DFT results

Formula	Case	Method	Remark	CTL (0/-1) referenced to the valence band edge, cell volume changed hydrostatically by -1.5% [eV]	CTL (0/-1) referenced to the valence band edge, cell volume changed hydrostatically by +1.5% [eV]	(0/-1) charge transition level above the VBM at -2% biaxial strain in the (001) plane [eV]	(0/-1) charge transition level above the VBM at +2% biaxial strain in the (001) plane [eV]	Defect level E(0/-1) − Ev in the most stable orientation, uniaxially stressed along [100] to -1% strain [eV]	Defect level E(0/-1) − Ev in the most stable orientation, uniaxially stressed along [100] to +1% strain [eV]
corundum (Al2O3)	complex of a Zr substitutional on Al and a Mg substitutional on Al, most stable configuration of each charge state	HSE06	the supercell may bias an open shell's anisotropy; not checked against measurements	6.637	6.520	6.635	6.285	6.585	6.518